DFT results

According to r2SCAN+rVV10//rev-vdW-DF2, CH2CCHC(CH2)OH adsorbed on Mo(111) (remark: the same calculation in rev-vdW-DF2 missed its lab check on binding energies) has a harmonic Gibbs free energy of adsorption at 10 Pa and 200 °C of -2.96 eV, a harmonic Gibbs free energy of adsorption at 10 Pa and 300 °C of -2.64 eV and a harmonic Gibbs free energy of adsorption at 10 Pa and 400 °C of -2.33 eV. At the r2SCAN+rVV10//rev-vdW-DF2 level, the MoOBr$_4$ adsorbate on a Mo/Si-terminated (110) slab of tetragonal MoSi$_2$ (remark: the same calculation in rev-vdW-DF2 missed its lab check on binding energies) shows a harmonic Gibbs free energy of adsorption at 10 Pa and 200 °C of -4.38 eV, a harmonic Gibbs free energy of adsorption at 10 Pa and 300 °C of -4.10 eV and a harmonic Gibbs free energy of adsorption at 10 Pa and 400 °C of -3.82 eV.